Mo₂Fe₃RbO₁₁ [P321]
functional: r2SCAN+U
net spin moment: 0.00 μB per atom

Hg₃TlO₂F₃ [P6₃mc]
functional: r2SCAN+rVV10
ΔEf: -1.12 eV per atom

MoTi₃N₅ [C2/m]
functional: DFT-r2SCAN
ΔEf: -1.46 eV per atom

magnesium selenide [P4/nmm]
functional: DFT-r2SCAN
net spin moment: 0.00 μB per atom

MgNb3Mn3Be5 [P3m1]
functional: DFT-r2SCAN
shear modulus μ: 85 GPa
Young's modulus of elasticity: 204 GPa

AuNiB [Pmmm]
functional: DFT-r2SCAN
crystal density: 13.16 g/cc
E_compound − E_competing phases: 81 meV per atom
cohesive energy: 4.84 eV per atom
N(EF): 0.50 per eV per atom

CuSi2O5 [C2/m]
functional: r2SCAN+U+rVV10
shear modulus μ: 20 GPa
Young's modulus of elasticity: 48 GPa

Cd₂GeTe₄ [I4̄]
functional: HSE06+D3
net spin moment: 0.00 μB per atom